Computed values

## monoclinic ordered TaAs0.5P0.5 [Pc]
DFT (PBE) results
formation energy referenced to the I41md phases of TaP and TaAs: 19.58 meV atom⁻¹